otherwise H-covered Si(001)-2×1, calculated in a cell of four dimers, reaction Cl* + H* → HCl(g) (recombinative desorption) at the two atoms of one dimer (Si-Cl and Si-H), 1.18 nm² cell
functional: r2SCAN+rVV10
ZPE correction to the reaction energy, with separated products as the final state: -0.08 eV